With LAK on r2SCAN geometries, we obtain for a Ga atom (bonded to 4 O; 3.00 Å from the defect) at interstitial H (charge +1; as a hydroxyl; nearest metals Ga at 2.4 Å, Zn at 2.5 Å, Zn at 2.6 Å, Ga at 2.7 Å and Ga at 3.0 Å) in a-GaZnO (Ga:Zn = 2:1) (remark: such values missed their lab check; a learned potential made the glass; includes a lasting rearrangement of the glass) a quadrupole coupling C_Q of ⁷¹Ga of -6.9 MHz.
With PBE0-D3(BJ)/SMD//B3LYP-D4, we obtain for the reaction of the F⁻ anion with SiF₃–Ge(SiH₃)₃ (model compound for SiGe) that cleaves the Si–Ge linkage in water (plus 3 explicit H2O, etchant conc. 1 M, proceeding associatively) (remark: this method missed its lab check; rough, as its top isn't a saddle; ωB97M-V's barriers for Ge and SiGe are far above those from measured etch rates) a Gibbs energy barrier at 25 °C (largest rise from the reactants or any minimum reached first) of 33.6 kJ/mol and a log10 of the Eyring rate per bond in s⁻¹ (25 °C, 1 mol/L of etchant) of 6.9.
With LC-ωPBE-D3(BJ)/SMD//B3LYP-D4 with no outer waters, we obtain for the aqueous equilibrium [Hf(OH)4(H2O)2] + C6H5NO2 ⇌ [Hf(C6H4NO2)(OH)3(H2O)2] + H2O (ligand, in any protonation state: picolinate) (remark: not checked against measurements, and ωB97M-V/SMD's mean absolute error on binding constants is 9.3 log units) a log10 of the equilibrium constant at 25 °C of 5.6.
With r2SCAN on HSE06 geometries, we obtain for Nb on Zr's site next to interstitial O in monoclinic ZrO2 (P21/c) (charge -2, spin 1/2, about C1 symmetry, nucleus: O with 2 Zr at 2.03 to 2.13 Å and 1 Nb at 2.06 Å, 2.06 Å from the atom with the most spin) (remark: in a test radical the isotropic part was over 25% off the all-electron value) an isotropic ¹⁷O hyperfine coupling a of 0.00 MHz and an axial ¹⁷O hyperfine coupling b (A∥ = a + 2b) of -3.67 MHz.
With rev-vdW-DF2, we obtain for Ir(100) with adsorbed SiOC(CH₃)(CHC(CH₃)(O)) a shortest bond from adsorbate C to surface Ir of 2.12 Å, a shortest bond from adsorbate O to surface Ir of 2.01 Å, a shortest bond from adsorbate Si to surface Ir of 2.38 Å, a longest C-C bond length within the adsorbate of 1.56 Å, a longest C-O bond length within the adsorbate of 1.38 Å and a O-Si bond length within the adsorbate of 1.77 Å.
Calculations on the Ta_Ru-O_i pair in Ru (P6₃/mmc) (96-site supercell, pair distance 1.91 Å, no shared host neighbors, O coordinated to 3 Ru) with DFT-r2SCAN yield a shortest O-Ru distance of 1.91 Å.
With LC-ωPBE-D3(BJ)/SMD//B3LYP-D4, we obtain for the reaction of the F⁻ anion with YF₂(H₂O)–OY(OH)₂(H₂O) (model compound for Y₂O₃) that cleaves the Y–O linkage in water (pathway with the entering group first bound to the metal, at 1 M etchant with 3 more explicit waters) (remark: this method missed its lab check; the metal has fewer neighbors than in many solids, so may react far more easily than its film; the metal may hold too few waters; ωB97M-V's barriers on metals are below measured ones; forms with a further bridge, which can be much lower, were left out) a Gibbs energy barrier at 25 °C (largest rise from the reactants or any minimum reached first) of 37.9 kJ/mol and a log10 of the Eyring rate per bond in s⁻¹ (25 °C, 1 mol/L of etchant) of 6.2.
With rev-vdW-DF2, we obtain for a single Fe adatom on bare MgO(100) (remark: the same calculation in r2SCAN+rVV10 missed its lab check on metal adatoms) an adsorption energy from the free atom (negative if bound) of -1.443 eV.
Calculations on the etch step CH3Cl(g) → CH3 (on 1 Si) + Cl (on 1 Si) (CH3Cl breaking its C-Cl bond) on adsorbate-free Si(111) 2×2 reconstruction with adatoms and rest atoms (1.54 nm² supercell) with transition-state theory on HSE06-D3(BJ)//r2SCAN+rVV10 (remark: not checked against measurements) yield a log10 of the rate of crossing the barrier in s⁻¹ (from the gas at 1 Torr, per free site, 25 °C) of 0.9, a log10 of the rate of crossing the barrier in s⁻¹ (from the gas at 1 Torr, per free site, 250 °C) of 1.3, a log10 of the rate of crossing the barrier in s⁻¹ (from the gas at 1 Torr, per free site, 600 °C) of 1.8, a log10 of the rate constant of crossing the barrier in s⁻¹ (from the adsorbed state, 25 °C) of 4.4, a log10 of the rate constant of crossing the barrier in s⁻¹ (from the adsorbed state, 250 °C) of 7.4 and a log10 of the rate constant of crossing the barrier in s⁻¹ (from the adsorbed state, 600 °C) of 9.0.
Calculations on a polar o-phase (Pca21) Hf₀.₅Zr₀.₅O₂ (010) film with 6 layers of metal ions and vacuum on both sides ((1×2) surface cell, no adsorbates, polar axis along [001], Hf and Zr on alternating planes) with r2SCAN+rVV10 (remark: not checked against measurements; it may have no barrier to the lower form; only metastable; the k-mesh can miss a band edge) yield an electron affinity (from the bulk band edge, face with the higher vacuum level) of 3.91 eV and an electron affinity (from the bulk band edge, face with the lower vacuum level) of 3.12 eV.
With harmonic transition-state theory on rev-vdW-DF2, we obtain for the reaction Rh(acac)(cod)* → Rh(acac)* + cod* on Rh(211) precovered with 5.6 Al per nm² (1.78 nm² cell, acac: acetylacetonate, cod: 1,5-cyclooctadiene) (remark: this method missed its lab check on clean surfaces' barriers; it may split as it lands; may be too fast, as any rise to the separated fragments isn't counted) a log10 of the forward rate constant in s⁻¹ (200 °C) of 4.1, a log10 of the forward rate constant in s⁻¹ (300 °C) of 5.8 and a log10 of the forward rate constant in s⁻¹ (400 °C) of 7.0.
Calculations on an In atom (bonded to 6 O at 2.11 to 2.19 Å) in a-InZnO (In:Zn = 5:1) (no defects, quench #5) with r2SCAN with semicore states (remark: such values missed their lab check, which had only other elements; a learned potential made the glass) yield a quadrupole coupling C_Q of ¹¹⁵In of 115 MHz.